Simulation summary

* antiferrodistortive STO, Sr-site vacancy, charge -1, spin 1/2, about C1 symmetry, nucleus: Sr with 12 O at 2.62 to 2.87 Å, 2.72 Å from the atom with the most spin: HSE06 (remark: this charge is never the stable one; some of the distortion may be the host's own; the isotropic part lacks core polarization) smallest-magnitude principal value of the ⁸⁷Sr hyperfine tensor 1.81 MHz, ⁸⁷Sr hyperfine principal value A2 (ordered by magnitude) 1.85 MHz, ⁸⁷Sr A-tensor principal value A3 (ordered by increasing magnitude) 1.85 MHz